Calculated properties

crystal; space group; case; functional; remark; result
MgCu₂SnTe₄; P4̄2m, #111; -; GGA-PBEsol; doubtful: the average over energy may be far from the value at the Fermi level itself, and can even change the other way; near-Fermi-level density of states (DOS, window half-width ≈ 0.4 eV) 0.219 states/eV per atom
Ba₃Sc₄O₉; R3̄m, #166; scandium-site manganese (site 2 of 2), 1 in every 12 substituted; PBEsol+U; -; "calculated largest gap near EF 1.382 eV; calculated gap between the highest occupied and lowest unoccupied levels 1.382 eV"
Ni₂AuZn (100); Pmmn, #59; 4.2 Å thin film; GAM; doubtful: it includes the strain energy of another functional's geometry; surface energy γ 1.2 J m-2
MgZn₂Se₂Te; Imm2, #44; -; GGA-PBEsol; -; volume per atom 25 Å3/atom
Ag5F4Br; I4/m; -; PET-MAD-S 1.6 (machine-learned potential); -; "C11 77.63 GPa; C12 68.55 GPa; C13 35.90 GPa; C33 78.02 GPa; C44 -4.82 GPa"
TiNb₃C₂As₂ (112̄0); P3m1, #156; 8.2 Å thin film; GGA-PBEsol; -; work function Φ 4.1 eV
LaRhSb₂; C2/m, #12; -; r²SCAN; -; near-Fermi-level density of states (DOS, window half-width ≈ 0.4 eV) 0.710 states/eV per atom
potassium copper fluoride; Pm3̄m, #221; -; r²SCAN; -; near-Fermi-level density of states (DOS, window half-width ≈ 0.4 eV) 0.341 states/eV per atom
AuIn; -; (001) film, about 13 Å thick, with Pd for the outermost In; GGA-PBEsol; -; "mean distance to the closest neighbouring atom 2.721 Å; thickness d from the bottommost to the topmost atom 10.64 Å; minimum distance d_min from a substitution site to any atom in the rest of the slab 2.683 Å"
Ba₃MgLa₃Se₈; R3̄m, #166; -; r²SCAN; -; near-Fermi-level density of states (DOS, window half-width ≈ 0.4 eV) 0.254 states/eV per atom
CoCuAu₂In₂; C2/m, #12; -; PBEsol+DMFT; -; "max. long-lived d moment (PM state) 0.290 Bohr magnetons; maximum equal-time d-shell moment 1.449 Bohr magnetons; m*/m_band 1.364"
Hf₆TiN₇; R3̄, #148; neutral hafnium vacancy, 28-atom cell, μi = μi(pure element); GGA-PBEsol; doubtful; defect formation energy 2.2 eV
In4GaAs3Sb2; Cm; (010) surface, 6.6 Å film; PET-OMAD-S+D3(BJ) (machine-learned potential); -; surface energy γ 0.7 J m-2
Ag₂TcBr₆; -; 2D form; HSE06; doubtful: the cells may differ in a second way, such as a distortion that only some of them made, so their differences needn't come from the stated change; near-Fermi-level density of states (DOS, window half-width ≈ 0.4 eV) 0.547 states/eV per atom
Mg₄Pt₅Al; P4/mmm, #123; neutral magnesium antisite on the platinum site (site 1 of 3), 40-atom cell, μi = μi(pure element); r²SCAN; -; defect formation energy 1.7 eV
Ba2Ca2SbBiS; I4mm; -; rev-vdW-DF2; doubtful: it includes the strain energy of another functional's geometry; formation enthalpy -1.4 eV per atom
NbV₅C₄; P4/m, #83; -; GGA-PBEsol; -; formation enthalpy -0.3 eV per atom
Li2In2STe3; C2; -; optB88-vdW; -; "calculated largest gap near EF 1.370 eV; calculated gap between the highest occupied and lowest unoccupied levels 1.370 eV"
TaW₂Mo (010); Imm2, #44; 6.7 Å thin film; r²SCAN+SOC; -; surface energy γ 3.4 J m-2
sulphotsumoite (Bi₃Te₂S); -; bismuth-site titanium (next to 3 Bi), 1 in every 18 substituted; rVV10; doubtful: the moment doesn't fit the electron count, so bands are partly filled on this k-mesh; "total magnetic moment per cell 0.512 Bohr magnetons; largest local spin magnetic moment μ_spin 0.064 Bohr magnetons"
KGaSe₂ (001); C2/c, #15; 5.4 Å thin film; optB88-vdW; -; EA 2.5 eV
IrInO₄ (001); P2₁/c, #14; 10.5 Å thin film; r²SCAN+SOC; -; near-Fermi-level density of states (DOS, window half-width ≈ 0.2 eV) 0.309 states/eV per atom
HfScZr₆Sb₄P₄; Cm, #8; -; BEEF-vdW; -; near-Fermi-level density of states (DOS, window half-width ≈ 0.4 eV) 0.407 states/eV per atom
Sr₂FeTaO₆ (010); P2₁/c, #14; 5.6 Å thin film; r²SCAN; not the ground state; surface energy γ 1.1 J m-2